{"compound": "L12 Fe3Pt", "system": "Pd_Fe defect, substitution level 1/24", "method": "DFT-PBEsol", "lattice constant a [Å]": 3.686, "mean distance from the doped site to its 12 nearest neighbours [Å]": 2.635, "change in volume per atom [%]": 1.009}
{"compound": "Na2UO3(010) surface", "space_group": "C2/m", "system": "5.1 Å thick layer", "method": "HISS", "electron affinity [eV]": 1.54}
{"compound": "Sc6Se2S3(010) surface", "space_group": "C2/m", "system": "5.5 Å thick layer", "method": "hybrid DFT (HSE06)", "work function [eV]": 3.33}
{"compound": "Ge3Si2C", "space_group": "P3m1", "system": "(11-20) surface, 9.3 Å film", "method": "DFT-PBEsol", "ionization potential [eV]": 4.57}